Calculated properties

| crystal | space group | system | functional | remark | phonon thermal conductivity at 200 K [W m-1 K-1] | phonon thermal conductivity at 400 K [W m-1 K-1] | phonon thermal conductivity at 600 K [W m-1 K-1] |
|---|---|---|---|---|---|---|---|
| 3C-SiC | F-43m | tungsten replacing silicon (WSi), charge state +2, free-carrier scattering neglected, defect concentration 1 × 10²⁰ cm⁻³ | r²SCAN + T-matrix and Boltzmann transport | this method missed its lab check on dopants that give free carriers; the defect's scattering is probably a little low | 190 | 133 | 103 |